Formula & Case & Method & Remark & Result \\
\hline
β-Si3N4(0001) (6.0 NH2/nm², 6.0 NH/nm²) & surface N atom (bonded to Si, and to Mo of the adsorbate; accepting an H bond from N; level with the adsorbate-free surface's top heavy atom) beside the adsorbed product of the step N-MoF5* + NH3 → N-MoF4(NH2)* + HF (earlier: MoF6 binds at N-H and loses F as HF), coverage 0.67 × 10¹⁴ cm⁻² & r²SCAN ΔSCF on r²SCAN+rVV10 geometries & its lab check passed, but had no case like this; the product may have lower forms; less sure, as electrons probably drifted into a level that the hole pulls down & N 1s BE (vs. E_vac of the adsorbate-free surface, one-point calibration to experiment) 400.77 eV; N 1s binding energy shift relative to the substrate peak 0.35 eV; ΔBE_final(N 1s) vs. substrate peak -0.43 eV \\
amorphous SiO2 with 4.1 OH per nm² & N atom (in C7H11HfN; bonded to 2 C and Hf; accepting an H bond from O) of the adsorbed product of the step O-H* + O-Hf(C5H5)(NMe2)2* → (O)2Hf(C5H5)(NMe2)* + HNMe2 (earlier: HfCp(NMe2)3 binds at O-H and loses NMe2 as HNMe2), coverage 0.69 per nm² & r²SCAN ΔSCF on r²SCAN+rVV10 geometries & its lab check passed, but had no case like this; one small patch, and a learned potential made the glass; the surface is metastable, as it has a lower form; the product may have lower forms & N 1s BE (vs. E_vac of the adsorbate-free surface, one-point calibration to experiment) 403.88 eV \\
bare RuAl(110) surface & N atom (in C6H18N3Si; bonded to 2 C and Si; N-C 1.44 to 1.45 Å, N-Si 1.74 Å) of reacted SiH(NMe2)3 (split into C6H18N3Si (on Ru) and H (on Ru)), coverage 1.00 × 10¹⁴ cm⁻² & RPBE ΔSCF on r²SCAN+rVV10 geometries & its lab check passed, but had no case like this; other products may be lower & N 1s core-level binding energy (CLBE, Fermi-level reference, aligned to one measured peak) 398.19 eV \\
uncovered (0001) face of ruthenium & N atom (bonded to 2 C and Zr, and to Ru of the surface; one of 3 alike) of intact adsorbed ZrCp(NMe2)3, coverage 0.99 × 10¹⁴ cm⁻² & r²SCAN ΔSCF on r²SCAN+rVV10 geometries & its lab check passed, but had no case like this & N 1s core-level binding energy (CLBE, Fermi-level reference, aligned to one measured peak) 398.87 eV \\
Mo(110), with half a layer of O in threefold hollows (2×1) & N atom (in C6H16NSi; bonded to 2 C and Si) of reacted SiH3(NiPr2) (split into C6H16NSi (on O) and H (on Mo)), coverage 0.89 per nm² & RPBE ΔSCF on r²SCAN+rVV10 geometries & its lab check passed, but had no case like this; other products may be lower; the hole is probably overscreened in this small cell & N 1s core-level binding energy (CLBE, Fermi-level reference, aligned to one measured peak) 398.41 eV \\
clean Si(100)-p(2×2) with buckled dimers & N atom (in NH2; bonded to 2 H, and to Si of the surface; one of 2 alike) of reacted N2H4 (split into 2 × NH2 (on Si)), coverage 0.85 × 10¹⁴ cm⁻² & HSE06 ΔSCF on r²SCAN+rVV10 geometries & other products may be lower & N 1s BE (vs. E_vac of the adsorbate-free surface, one-point calibration to experiment) 403.21 eV \\
TaN(001)/a-Al2O3/TaN(001) (+4.8 O/nm²) & N atom (bonded to 5 Ta at 2.17 to 2.32 Å; in the electrode's outer plane) in a stack & r²SCAN ΔSCF & atoms' shifts narrowly missed their lab check; one small model of the interface; the stack has a lower, rebuilt form & N 1s core-electron binding energy (CEBE) from the Fermi level, with one-line calibration to experiment 397.47 eV; N 1s core-level shift (CLS) with respect to the mean line inside the electrode -0.68 eV \\
gaseous pentakis(dimethylamido)tantalum (Ta(NMe2)5) & N atom (bonded to 2 C and Ta; N-C 1.44 to 1.45 Å, N-Ta 2.03 Å; one of 4 alike), molecule in isolation & RPBE ΔSCF on r²SCAN+rVV10 geometries & its lab check passed, but lacked some of these elements & binding energy Eb of the nitrogen 1s level with respect to the vacuum level on a scale anchored to one measured peak 402.69 eV; N 1s BE shift from N with 3 bonded H neighbors in NH3 vapor -2.83 eV \\
TiN(001)/m-HfO2(010)/TiN(001) stack & N atom (bonded to 5 Ti at 2.09 to 2.15 Å and 1 La at 2.84 Å; bonded to the added La; in the electrode's outer plane) at La on Hf's site (2.8 Å into the monoclinic HfO2(010) from the electrode's outer plane) in a stack & PBEsol ΔSCF on r²SCAN geometries & atoms' shifts narrowly missed their lab check; one small model of the interface; the stack has a lower, rebuilt form & N 1s core-electron binding energy (CEBE) from the Fermi level, with one-line calibration to experiment 397.04 eV; N 1s XPS chemical shift from the mean line of the electrode interior in the defect-free stack -0.23 eV; initial-state component of the N 1s binding-energy shift, referenced to the average peak position inside the electrode in the defect-free structure -0.19 eV; core-hole relaxation part of the N 1s chemical shift with respect to the average line inside the electrode in the pristine structure -0.04 eV \\
hydroxylated monoclinic HfO2(-111) surface (2.3 terminal OH/nm², 2.3 bridging OH/nm²) & N atom (in C10H24MoN3; bonded to C and Mo, and to Hf of the surface) of the adsorbed product of the step O-H* + Mo(NtBu)2(NMe2)2 → O-Mo(NtBu)2(NMe2)* + HNMe2, coverage 0.76 × 10¹⁴ cm⁻² & HSE06 ΔSCF on r²SCAN+rVV10 geometries & its lab check passed, but had no case like this; the product may have lower forms & N 1s BE (vs. E_vac of the adsorbate-free surface, one-point calibration to experiment) 402.04 eV \\
amorphous InGaZnO4 with 6.9 OH per nm² & N atom (bonded to 2 C and Hf, and to Ga of the surface) of intact adsorbed Hf(NMe2)4, coverage 0.86 per nm² & PBEsol ΔSCF on r²SCAN+rVV10 geometries & its lab check passed, but had no case like this; one small patch, and a learned potential made the glass; the surface is metastable, as it has a lower form & N 1s BE (vs. E_vac of the adsorbate-free surface, one-point calibration to experiment) 403.52 eV \\
amorphous Al2O3 surface with F at an areal density of 7.2 atoms/nm² & N atom (bonded to 2 H and C, and to Al of the surface) of intact adsorbed aniline, coverage 0.90 × 10¹⁴ cm⁻² & PBEsol ΔSCF on r²SCAN+rVV10 geometries & its lab check passed, but had no case like this; one small patch, and a learned potential made the glass; the surface is metastable, as it has a lower form; a bond of the surface opens & N 1s BE (vs. E_vac of the adsorbate-free surface, one-point calibration to experiment) 407.21 eV \\